[HSE06 ΔSCF] HfO2/SiO2/Si(001) structure with nitridation of the SiO2 layer, O atom (bonded to 2 Si at 1.61 to 1.64 Å with an angle of 129°; 3.1 Å into the amorphous SiO2 from the Si/SiO2 interface at the channel's lower face) in a stack (remark: atoms' shifts narrowly missed their lab check; one small model of the interface): O 1s CLS (ref. mean BE inside a-SiO2 on the upper channel surface) = 0.16 eV
[r2SCAN ΔSCF] indium gallium zinc oxide (InGaZnO4) (P2/m), substitutional N impurity at the O site, Ga and Zn ordered in rows, charge -1, on the O site with 2 Ga at 1.90 Å and 2 Zn at 1.99 to 2.34 Å, atom: O with 2 Ga at 1.83 to 2.35 Å and 2 Zn at 1.93 to 2.01 Å, 2.8 Å from the defect (remark: such values missed their lab check): O 1s core-level shift relative to the same site in the perfect crystal = -0.92 eV, O 1s core-level binding energy shift relative to the average over O sites in the perfect crystal = -0.84 eV, O 1s initial-state CLS vs. the equivalent site in defect-free bulk = -0.90 eV, final-state contribution to the O 1s core-level shift relative to the same site in the perfect crystal = -0.02 eV
[HSE06 ΔSCF on r2SCAN geometries] alpha-quartz SiO2 (P3221), C on Si's site next to interstitial H, charge +1, atom: O with 1 C at 1.29 Å and 1 Si at 1.70 Å, 1.3 Å from the defect (remark: such values missed their lab check): O 1s core-level shift relative to the perfect crystal = 3.02 eV
[LAK ΔSCF on r2SCAN geometries] amorphous mixed oxide of indium, gallium and zinc in the atomic proportions 10:1:1, O atom (of a hydroxyl; neighbours In at 2.11 Å (which has 6 O), In at 2.13 Å (6 O); H at 0.973 Å; 0.97 Å from the defect) at interstitial H (charge +1; as a hydroxyl; nearest metals In at 2.6 Å, In at 2.6 Å, Ga at 2.7 Å, In at 3.1 Å and Zn at 3.2 Å) (remark: a learned potential made the glass; without the cell's charged background, about 0.2 eV higher per unit of positive charge): O 1s binding energy relative to the average for oxygen in the defect-free film = 2.31 eV
[PBEsol ΔSCF on HSE06 geometries] non-crystalline HfO2 layer over a non-crystalline SiO2 underlayer, O atom (bonded to 1 Si at 1.62 Å and 1 Hf at 1.97 Å with an angle of 132°; 2.4 Å from the defect's centre; 1.5 Å into the amorphous SiO2 from the interface) at interstitial H (charge -1; 2.3 Å into the amorphous SiO2 from the interface) in a stack (remark: atoms' shifts narrowly missed their lab check; one small model of the interface): defect-induced shift in the O 1s binding energy of the same atom = -2.18 eV, O 1s binding-energy shift excluding final-state screening, vs. the same atom with no defect = -1.96 eV, final-state component of the O 1s CLS vs. the same atom in the defect-free cell = -0.22 eV
[HSE06 ΔSCF on r2SCAN+rVV10 geometries] Si(100)-(2×1), with one OH and one H on each dimer, and every OH on the same side of the row, O atom (in CH4O2S, which has no bond to the surface; bonded to H and S; donating an H bond to O) of reacted MeSO3H (split into CH4O2S (with no bond to the surface) and O (on Si)), coverage 0.85 per nm² (remark: not checked against measurements; other products may be lower): core-level O 1s binding-energy shift (relative to O bonded to H and S in gaseous MeSO3H) = -3.19 eV
[r2SCAN ΔSCF on HSE06 geometries] SiO2 on 4H-SiC(11-20), O atom (bonded to 1 C at 1.47 Å and 1 Si at 1.65 Å with an angle of 117°; 0.6 Å into the amorphous SiO2 from the interface) in a stack (remark: atoms' shifts narrowly missed their lab check; one small model of the interface): O 1s core-level shift with respect to the mean binding energy in the a-SiO2 interior = -0.83 eV
[PBEsol ΔSCF on r2SCAN+rVV10 geometries] hydroxylated monoclinic HfO2(-111), with 2.3 terminal OH and 2.3 bridging OH per nm², O atom (in C5H13O2Si; bonded to C and Si, and to Hf of the surface; one of 2 alike) of the adsorbed product of the step O-H* + Si(nPr)(OMe)3 → O-Si(nPr)(OMe)2* + MeOH, coverage 0.76 per nm² (remark: not checked against measurements; the product may have lower forms): core-level O 1s binding-energy shift (relative to O bonded to C and Si in gaseous Si(nPr)(OMe)3) = -0.54 eV